First-principles data

BiAsO4 (Cmcm) was studied in r²SCAN, where its mean electron effective mass equals 0.79 m_e.
Within r²SCAN, Ba2PdAu (P4/mmm) is found to have a permittivity at 633 nm (ε1) of 4.0 and a permittivity at 633 nm (ε2) of 14.
B4CoMg (Pbam, #55) was studied in r²SCAN, where its colour CIELAB (L*) equals 71, its colour CIELAB (a*) equals 1, its colour CIELAB (b*) equals 2 and its colour CIELAB (C*) equals 2.
Within r2SCAN+U, Sr6Ni2RuO12 (C2/m) is found to have an elastic constant (C11) of 211 GPa, an elastic constant (C12) of 71.6 GPa, an elastic constant (C13) of 72.9 GPa, an elastic constant (C22) of 212 GPa, an elastic constant (C23) of 77.2 GPa and an elastic constant (C33) of 227 GPa.